crystal  symmetry  system  theory  result  experiment
hexagonal silicon carbide  P6₃/mmc  -  DFT-LDA  electron effective mass 0.16 m_0  SiC (6H, P63mc): electron mass 0.61 m_e
ZnAl  Cmmm  -  r2SCAN meta-GGA  D(E) averaged from about 0.2 eV below to about 0.2 eV above E_F 0.348 states/eV per atom; average Fermi velocity 13.94 10⁵ m/s  -
monoclinic ordered Ge₀.₂Si₀.₈C  Cm  -  GFN1-xTB (tight binding)  D(E) averaged from about 0.2 eV below to about 0.2 eV above E_F 0.066 states/eV per atom  -
hexagonal Ti₃Co₃Ge₂Si  P6̄  -1% biaxial strain in the (0001) plane  r2SCAN meta-GGA  V/N 13.1 Å³ per atom  -